First-principles data

[PBE] GaBAsSb(112̄0) slab (R3m, rhombohedral), 5.7 Å thick film (remark: doubtful: it includes the strain energy of another functional's geometry): surface formation energy = 0.70 J m-2
[PET-OMat-S (machine-learned potential)] TaGe2 (P6222), (0001) surface, 6.7 Å film: surface formation energy = 1.51 J m-2
[PBEsol+D3] GaAlP2 (P-4m2), (100) surface, 17.5 Å film (remark: doubtful: it includes the strain energy of another functional's geometry): surface formation energy = 1.10 J m-2
[PBE] C40 TaSi2 (P6422), (0001) surface, 6.6 Å film (remark: doubtful: it includes the strain energy of another functional's geometry): surface formation energy = 2.31 J m-2
[PBE] B1 hafnium nitride(001) slab, 13.6 Å thick film (remark: doubtful: it includes the strain energy of another functional's geometry): surface formation energy = 1.38 J m-2
[SevenNet-l3i5 (machine-learned potential)] CePt₂Si₂(100) slab (P4/nmm, tetragonal), 6.3 Å thick film: surface formation energy = 1.22 J m-2
[PBEsol] TiGeSi(001) slab (P2/c, monoclinic), 8.6 Å thick film: surface formation energy = 1.91 J m-2
[PBE] LaAu(010) slab (Cmcm, orthorhombic), 5.7 Å thick film (remark: doubtful: it includes the strain energy of another functional's geometry): surface formation energy = 0.88 J m-2